Simulation summary

r2SCAN+rVV10 predicts that monoclinic MoO2 (100) on top of Al (111) has an ideal work of separation (W_sep) of 2.05 J/m^2, a minimum interfacial distance of 1.79 Å and a Φ(MoO2) − Φ(Al) of 0.197 eV.
r2SCAN+rVV10 predicts that SiB3 (110) on top of SiS2 (010) has an ideal work of separation (W_sep) of 1.05 J/m^2, a minimum interfacial distance of 1.89 Å and an interface dipole barrier of 0.169 eV.
r2SCAN+rVV10 with HSE06 band edges gives FeF2 (110) grown on SiO2 (100) (P4_12_12) a valence band offset (FeF2 relative to SiO2) of 3.22 eV and a conduction band offset (FeF2 relative to SiO2) of -0.630 eV.
r2SCAN+rVV10 gives Ag(001) on MoN(0001) (δ-MoN structure) a separation work of 1.82 J/m^2, a metal–substrate work of adhesion W_a (not exceeding 2σ_metal) of 1.82 J/m^2, a contact angle (CA) of 66.3 deg and an interfacial separation of 1.66 Å.